[r²SCAN+rVV10] NbNaRb2S4 in Fddd: enthalpy of formation = -1.36 eV per atom
[r2SCAN] PaCs4O5 in I4: enthalpy of formation = -2.24 eV per atom
[r2SCAN] Sr2Pt6Zn3 in R-3c: enthalpy of formation = -0.66 eV per atom
[r²SCAN+rVV10] half-Heusler PtScSb: enthalpy of formation = -1.29 eV per atom
[r2SCAN] CaSc2Pt3 in P4/mmm: enthalpy of formation = -1.22 eV per atom
[vdW-DF-cx] GeSb2Se4 in R3m: enthalpy of formation = -0.24 eV per atom
[r2SCAN] W3Ti in Immm: enthalpy of formation = -0.06 eV per atom
[rev-vdW-DF2] BaS2 in C2/c: enthalpy of formation = -1.55 eV per atom
[r²SCAN+rVV10] Al2Zn3SeS5 in R3: enthalpy of formation = -1.06 eV per atom
[r²SCANh] Ag2HgSiTe2Se2 in C2: enthalpy of formation = -0.26 eV per atom
[r2SCAN] Bi2InRb3 in Ibam: enthalpy of formation = -0.50 eV per atom
[r2SCAN] IrMo3 in Pm-3n: enthalpy of formation = -0.10 eV per atom